SrB2Cl8 in C2/c was studied in r2SCAN+rVV10, where its average volume per atom equals 24.4 A^3/atom. Within r²SCAN, Y2Ru2Sn in Immm is found to have a formation energy per atom of -0.50 eV atom⁻¹. Within r²SCAN, CaRu2Ge2 in I4/mmm is found to have an imaginary part of the interband dielectric function at 3 eV of 12 and an imaginary part of the interband dielectric function at 5 eV of 8.1. C6H4ClNO3 in P21/c was studied in r2SCAN+rVV10, where its energy above the convex hull equals 218 meV atom⁻¹, its crystal binding energy relative to isolated atoms equals 5.16 eV atom⁻¹ and its density equals 1.84 g cm⁻³. Within r²SCAN, Y3Ga4Ge2 in C2/m is found to have a real dielectric function ε1(633 nm) of 5.3 and an optical dielectric constant (imaginary part, 633 nm) of 24. Within r²SCAN, MnNiP2 in Pmc2_1 is found to have an incompressibility of 92 GPa. CsAg2HgF8 in P-1 was studied in r²SCAN, where its magnetic moment equals 0.08 μ_B/atom. La4CoCu in P2_1/m was studied in r²SCAN, where its reflectance at 450 nm equals 58 %, its reflectance at 550 nm equals 62 %, its reflectance at 633 nm equals 61 % and its reflectance at 650 nm equals 62 %. Y2TeSe in R3m was studied in r2SCAN+rVV10, where its N(EF) equals 0.098 per eV per atom. ordered Mg7In0.5Ga0.5 in P4/mmm was studied in r²SCAN, where its In 5s projected DOS at the Fermi level (states/eV per In atom) equals 0.066, its In 5p projected DOS at the Fermi level (states/eV per In atom) equals 0.53, its Ga 4s projected DOS at the Fermi level (states/eV per Ga atom) equals 0.052 and its Ga 4p projected DOS at the Fermi level (states/eV per Ga atom) equals 0.59. Sc2HCl3 in C2/m was studied in HSE06, where its calculated energy gap for one spin direction equals 1.54 eV. Within r²SCAN, Ca2CuSn2 in C2/m is found to have a Ca 3d projected DOS at the Fermi level (states/eV per Ca atom) of 0.24, a Cu 3d projected DOS at the Fermi level (states/eV per Cu atom) of 0.10, a Sn 5s projected DOS at the Fermi level (states/eV per Sn atom) of 0.020 and a Sn 5p projected DOS at the Fermi level (states/eV per Sn atom) of 0.41. CrNiB in C2/m was studied in r²SCAN, where its maximum sphere-projected spin moment equals 1.91 Bohr magnetons. Within r²SCAN, TiZn2Si in P4/mmm is found to have a n(Ti 3d) per atom summed over filled states of 3.4, a mean energy of the filled titanium 3d states measured from the Fermi level of -2.20 eV, a n(Zn 3d) per atom summed over filled states of 9.9, a mean energy of the filled zinc 3d states measured from the Fermi level of -8.05 eV, a n(Si 3p) per atom summed over filled states of 3.5 and a mean energy of the filled silicon 3p states measured from the Fermi level of -4.28 eV. Within r²SCAN, Ca2Cu4ZnGa3 in P-4m2 is found to have a Bader volume averaged over Ca sites of 13.9 Å³, a Bader volume averaged over Cu sites of 17.8 Å³, a Bader volume averaged over Zn sites of 17.1 Å³ and a Bader volume averaged over Ga sites of 19.3 Å³. Ba3Pd2Bi3 in Cmcm was studied in r2SCAN+rVV10, where its dip position in the reflection spectrum equals 600 nm and its reflectivity at the bottom of the spectral dip equals 32 %.